Computed values

| crystal | symmetry | system | theory | remark | result |
|---|---|---|---|---|---|
| theta-Al₂O₃ | - | complex of a N-on-O substitution and a N-on-O substitution, charge +1, spin 1/2, on the O site with 3 Al at a mean 1.79 Å and the O site with 3 Al at a mean 1.79 Å, about C2h symmetry, nucleus: Al with 3 O at 1.73 to 1.76 Å and 1 N at 1.99 Å, 1.99 Å from the atom with the most spin, mean of 4 alike | DD-PBE0 on HSE06 geometries | this charge is never the stable one | aluminum-27 nuclear quadrupole coupling eQV_zz/h 13.3 MHz; Voronoi spin population of the atom 0.031 electrons |
| wurtzite AlN | P63mc | Hf on Al's site next to a vacancy of N, charge -1, spin 1/2, about C1 symmetry, nucleus: Al with 3 N at 1.92 to 1.95 Å, 2.76 Å from the atom with the most spin | HSE06 | - | aluminum-27 nuclear quadrupole coupling eQV_zz/h -8.69 MHz; asymmetry parameter η 0.46; Voronoi spin population of the atom 0.051 electrons; s-orbital spin population in the atom's PAW sphere -0.005 electrons; atomic d spin population ρd (PAW sphere) 0.007 electrons |